Compound & Space group & Case & Method & Volume [Å³ per atom] \\
\hline
In$_3$Al$_4$P$_3$As$_4$ & R3m & biaxial ε$_∥$ = -0.8%, (0001) plane & PET-OMAD-S+D3(BJ) (machine-learned potential) & 23.0 \\
MnFe$_4$B$_2$P & I4/mcm & - & GGA-PBEsol & 9.3 \\